DFT results

[DFT-LDA] AlB2N3 [P3m1], 4 GPa: average DOS within approximately ±0.4 eV of the Fermi level = 0.280 states/eV per atom
[GGA-PBEsol] Fe2NiB [I-4], +1.5% biaxial strain in the (001) plane: cell volume per atom = 9 Å³/atom
[GGA-PBEsol] NbV3S8 [C2/m]: calculated density = 4.235 g/cm^3, average nearest-neighbor distance = 2.330 Å, a = 10.37 Å, b-axis length = 6.380 Å, unit-cell edge length c = 5.955 Å, β (conventional cell) = 90.16 °
[GFN1-xTB (tight binding)] Ge7C5 [R3]: cell volume per atom = 15 Å³/atom